Computed values

Ba4Ag2N in P21/m, (010) surface, 3.8 Å film; MS-PBEl; computed band gap 0.0 eV
orthorhombic HfIn2 in No. 65, (010) face, 13.5 Å film; r2SCAN+SOC; computed band gap 0.0 eV
InSiO3 in P-31m, (11-20) surface, 7.1 Å film; r2SCAN+D4; computed band gap 2.8 eV
monoclinic IrSbP in No. 14; DFT-HSE06; computed band gap 1.4 eV
tetragonal YZr4Ru5 in No. 123, (101) face, 9.6 Å film; DFT-HSE06; computed band gap 0.0 eV
trigonal LaAg3Sb2 in No. 164, (10-10) face, 4.0 Å film; HISS; computed band gap 0.0 eV
monoclinic Ba5Mg4In4 in No. 12, (101) face, 9.4 Å film; DFT-HSE06; computed band gap 0.0 eV
orthorhombic Mg2AgInS4 in No. 42; DFT-HSE06; computed band gap 2.9 eV